r2SCAN meta-GGA run on Al4BPAs4 (Imm2), on the lattice of Ga4BPAs4 finished: average distance from each atom to its closest neighbor = 2.341 Å, mean distance between the aluminum site and the 4 closest atoms = 2.407 Å
r2SCAN meta-GGA run on Au-Cu-Ag-Sn compound AuCuAgSn (Ama2, #40), at the lattice parameters of AuCuNiSn finished: average distance from each atom to its closest neighbor = 2.675 Å, mean distance between the silver site and the 12 closest atoms = 2.783 Å
r2SCAN+D3(BJ) run on zirconium niobium rhenium sulfide ZrNb2ReS8 (P3m1, #156), [1-100]–[11-20] shear strain: +6.75% finished: average distance from each atom to its closest neighbor = 2.456 Å, shortest Zr–neighbor distance in the first coordination shell = 2.513 Å, maximum first-shell Zr–neighbour separation r_max = 2.544 Å
GGA-PBEsol run on silver iron oxide AgFeO2 (P6_3/mmc, #194), spin spiral with a rotation angle of 90° finished: average distance from each atom to its closest neighbor = 1.967 Å
r2SCAN+D3(BJ) run on ZrTaS2Te2 (P3m1, #156), uniaxially strained by -3.6% along [1-100], zero transverse strain finished: average distance from each atom to its closest neighbor = 2.604 Å, shortest S–neighbor distance in the first coordination shell = 2.473 Å, maximum first-shell S–neighbour separation r_max = 2.523 Å
r2SCAN meta-GGA run on TaSSe, 2D sheet, +3% uniaxial strain along the shortest lattice vector, other dimensions fixed finished: average distance from each atom to its closest neighbor = 2.513 Å, z_max − z_min of the atomic positions = 3.173 Å, shortest Se–neighbor distance in the first coordination shell = 2.601 Å, maximum first-shell Se–neighbour separation r_max = 2.625 Å
GGA-PBEsol run on magnesium cadmium zinc oxide Mg2CdZnO4 (Pm, #6), uniaxially strained by +1.6% along [100], zero transverse strain finished: average distance from each atom to its closest neighbor = 2.000 Å, shortest Mg–neighbor distance in the first coordination shell = 1.940 Å, maximum first-shell Mg–neighbour separation r_max = 2.034 Å
r2SCAN meta-GGA run on vanadium cobalt antimonide V4Co5Sb5 (I-4, #82), (100) in-plane biaxial strain of +2%, no out-of-plane cell relaxation finished: average distance from each atom to its closest neighbor = 2.424 Å, shortest V–neighbor distance in the first coordination shell = 2.366 Å, maximum first-shell V–neighbour separation r_max = 2.547 Å
r2SCAN meta-GGA run on ZrW2TiC4 (C2/m), +2.4% biaxial strain in the (001) plane, other dimensions held finished: average distance from each atom to its closest neighbor = 2.180 Å, shortest Ti–neighbor distance in the first coordination shell = 2.248 Å, maximum first-shell Ti–neighbour separation r_max = 2.254 Å
r2SCAN+D3(BJ) run on Hf2Zr2S5Te3 (Pm, #6), uniaxially strained by -3.6% along [001], zero transverse strain finished: average distance from each atom to its closest neighbor = 2.606 Å, shortest Hf–neighbor distance in the first coordination shell = 2.496 Å, maximum first-shell Hf–neighbour separation r_max = 2.868 Å
r2SCAN meta-GGA run on barium palladium platinum oxide BaPdPt2O6 (Cmmm, #65), at the lattice parameters of SrPdPt2O6 finished: average distance from each atom to its closest neighbor = 2.046 Å, mean distance between the barium site and the 8 closest atoms = 2.568 Å
r2SCAN meta-GGA run on W-Pd compound W3Pd2 (I4/mmm, #139), at the lattice parameters of Nb3Pd2 finished: average distance from each atom to its closest neighbor = 2.791 Å, mean distance between the tungsten site and the 12 closest atoms = 2.872 Å